Calculated properties

rev-vdW-DF2//r²SCAN+rVV10 run on EtOH adsorbed on hydroxylated wurtzite ZnO(10-10), with 3.0 terminal OH, 3.0 bridging OH and 3.0 H2O per nm², coverage 0.75 per nm², intact (remark: not checked against measurements) finished: adsorption energy, negative when adsorption is favourable = -0.71 eV
r²SCAN with half a core hole run on amorphous In-Ga-Zn oxide (In:Ga:Zn = 1:3:2), O atom (of a hydroxyl; neighbours Ga at 1.86 Å (which has 4 O), In at 2.13 Å (5 O); H at 0.973 Å; 0.97 Å from the defect) at interstitial H (charge +1; as a hydroxyl; nearest metals Ga at 2.3 Å, Zn at 2.7 Å, In at 2.7 Å, Ga at 2.9 Å and In at 2.9 Å) (remark: such values missed their lab check; a learned potential made the glass) finished: O K-edge onset energy relative to that of the same atom in the defect-free cell = 2.50 eV, O K-edge NEXAFS centroid shift referenced to the same atom without the defect = 1.73 eV
DFT (PBEsol) run on CuAl2 (I4/mcm), randomly placed interstitial O atoms, 11.9 per 100 lattice sites (remark: a cell changed shape, which a film might not allow) finished: calculated density = 4.51 g/cc, ΔV/V0 vs. the defect-free crystal with equal site count (uncertainty ≥ 0.5 percentage points) = 4.6 %
DFT-LDA run on polar orthorhombic (Pca21) HfO2 with Ce on 18.8% of the cation sites, stress-free, one quasi-random Hf26Ce6O64 cell (remark: not checked against measurements) finished: mean electronic dielectric constant = 5.68